Calculated properties

| Crystal | Space group | Theory | Remark | Result |
|---|---|---|---|---|
| RbMoCl6 | C2/c | hybrid DFT (HSE06) | - | calculated minimum direct energy gap 1.29 eV |
| C2H16B9N | #4 | hybrid DFT (HSE06) | - | calculated minimum direct energy gap 4.58 eV; calculated band gap with SOC 4.53 eV |
| SnAlSbO6 | #163 | hybrid DFT (HSE06) | - | calculated minimum direct energy gap 3.58 eV; calculated band gap with SOC 3.57 eV; calculated minimum vertical band gap in the presence of SOC 3.59 eV |
| RhBaNaH6 | #216 | hybrid DFT (HSE06) | - | calculated minimum direct energy gap 4.37 eV; calculated band gap with SOC 4.32 eV; calculated minimum vertical band gap in the presence of SOC 4.34 eV |
| IrHgAg2F8 | #10 | hybrid DFT (HSE06) | - | calculated minimum direct energy gap 1.79 eV |
| samarium metaborate | #15 | hybrid DFT (HSE06) | 4f levels left out | calculated minimum direct energy gap 7.55 eV |
| K2S3 | Cmc21 | hybrid DFT (HSE06) | - | calculated minimum direct energy gap 2.42 eV; calculated band gap with SOC 2.35 eV |
| C14H10N4O6 | P21/c | hybrid DFT (HSE06) | - | calculated minimum direct energy gap 2.95 eV; calculated band gap with SOC 2.80 eV |
| CuAu-ordered GaAlAs2 | P-4m2 | DFT (r2SCAN) | - | calculated minimum direct energy gap 1.55 eV |
| MnCe2K2Se6 | #12 | hybrid DFT (HSE06) | - | calculated minimum direct energy gap 1.42 eV |
| CrGeNbO6 | #102 | hybrid DFT (HSE06) | - | calculated minimum direct energy gap 3.51 eV |
| NbTiBiO6 | #163 | DFT (r2SCAN) | - | calculated minimum direct energy gap 2.24 eV; calculated band gap with SOC 1.72 eV |
| Pa2NaKS5 | #140 | hybrid DFT (HSE06) | - | calculated minimum direct energy gap 0.83 eV |
| NaB3H8 | Pmmn | hybrid DFT (HSE06) | - | calculated minimum direct energy gap 6.21 eV; calculated band gap with SOC 6.12 eV |
| C10H12I4N2Pb | #14 | hybrid DFT (HSE06) | - | calculated minimum direct energy gap 2.65 eV; calculated band gap with SOC 1.78 eV; calculated minimum vertical band gap in the presence of SOC 1.78 eV |
| ν-samarium orthoborate | - | hybrid DFT (HSE06) | 4f levels left out | calculated minimum direct energy gap 7.10 eV |
| W2MoTe6 | P-6m2 | hybrid DFT (HSE06) | - | calculated minimum direct energy gap 1.28 eV; calculated band gap with SOC 0.88 eV; calculated minimum vertical band gap in the presence of SOC 0.90 eV |
| Cr5RbS8 | #12 | hybrid DFT (HSE06) | - | calculated minimum direct energy gap 2.04 eV |
| In6MnCl8 | #148 | hybrid DFT (HSE06) | - | calculated minimum direct energy gap 3.14 eV |
| V2MgO4 | #8 | r²SCAN+U | - | calculated minimum direct energy gap 1.37 eV |
| HfMnZnS4 | #74 | hybrid DFT (HSE06) | - | calculated minimum direct energy gap 0.60 eV |
| Al2MgGeO6 | #15 | hybrid DFT (HSE06) | - | calculated minimum direct energy gap 4.66 eV; calculated band gap with SOC 4.66 eV |
| PdGeSbO6 | C2/c | hybrid DFT (HSE06) | - | calculated minimum direct energy gap 1.70 eV |
| C10H10CdCl4N2 | #15 | r²SCAN+rVV10 | - | calculated minimum direct energy gap 2.15 eV |